Calculated properties

r2SCAN+U+rVV10 gives Mn$_{4}$AsCl$_{5}$ in P2/m a density of 3.30 g/cm³ and an energy above competing phases of 33 meV/atom.
DFT-r2SCAN predicts that B20 cobalt monogermanide has a density of 9.10 g/cm³, an energy above competing phases of 85 meV/atom, a cohesive energy of 4.32 eV/atom and a states at Fermi level of 0.23 per eV per atom. As measured, CoGe (Ni3Sn4 type, C2/m) has a density of 8.24 g/cm³ (pycnometric).
r2SCAN+D3 gives Mg(OH)$_{2}$·H$_{2}$O in P1 a density of 2.24 g/cm³ and an energy above competing phases of 81 meV/atom.
DFT-r2SCAN gives copper aluminium disulphide in P3m1 a density of 3.91 g/cm³, an energy above competing phases of 138 meV/atom and a cohesive energy of 4.18 eV/atom. When CuAlS2 (chalcopyrite, I-42d) is measured, the density is 3.47 g/cm³.
r2SCAN+D4 gives ThTeI2 in Pnma a density of 6.08 g/cm³ and an energy above competing phases of 124 meV/atom.
DFT-r2SCAN gives AuPt$_{5}$O$_{8}$ in P$\bar{4}$m2 a density of 12.18 g/cm³, an energy above competing phases of 69 meV/atom, a cohesive energy of 4.38 eV/atom and a states at Fermi level of 0.52 per eV per atom.
DFT-r2SCAN gives LuCoZnGa4 in Cmmm a density of 8.43 g/cm³, an energy above competing phases of 12 meV/atom, a cohesive energy of 3.52 eV/atom and a states at Fermi level of 0.32 per eV per atom.
DFT-r2SCAN predicts that ZnPtPdPa in P4/nmm has a density of 13.36 g/cm³, a cohesive energy of 5.06 eV/atom and a states at Fermi level of 0.825 per eV per atom.
r2SCAN+rVV10 predicts that K$_{3}$As$_{2}$F$_{9}$ in P321 has a density of 2.87 g/cm³ and a cohesive energy of 3.81 eV/atom.
DFT-r2SCAN predicts that Na15U2P3 in P-3m1 has a density of 2.13 g/cm³, an energy above competing phases of 61 meV/atom, a cohesive energy of 2.16 eV/atom and a states at Fermi level of 0.54 per eV per atom.
DFT-r2SCAN predicts that Cd$_{5}$K$_{3}$Cs$_{2}$P$_{5}$ in Amm2 has a density of 4.02 g/cm³, an energy above competing phases of 31 meV/atom and a cohesive energy of 2.19 eV/atom.
r2SCAN+U gives CuCoO$_{5}$P in C2/c a density of 4.50 g/cm³.
r2SCAN+rVV10 gives iron dibromide in R$\bar{3}$m a density of 4.77 g/cm³ and a cohesive energy of 3.33 eV/atom. In experiments on FeBr2 (CdI2 type, P-3m1), the density is 4.64 g/cm³. In experiments on FeBr2 (P-3m1), the cohesive energy is 3.09 eV per atom (heats of formation).
r2SCAN+rVV10 predicts that CoO2H in C2/m (no spin) has a density of 5.07 g/cm³ and a cohesive energy of 4.54 eV/atom. When CoO2H (NaHF2 type, R-3m) is measured, the density is 4.92 g/cm³ (X-ray density, X-ray powder diffraction).
r2SCAN+U+rVV10 gives tungsten(IV) chloride in Fdd2 a density of 4.51 g/cm³ and an energy above competing phases of 45 meV/atom. In the lab, WCl4 (C2/m) shows a density of 4.62 g/cm³ (288 to 298 K).
r2SCAN+rVV10 gives V$_{2}$RbAs$_{2}$ in I4/mmm a density of 4.78 g/cm³, a cohesive energy of 3.92 eV/atom and a states at Fermi level of 0.356 per eV per atom.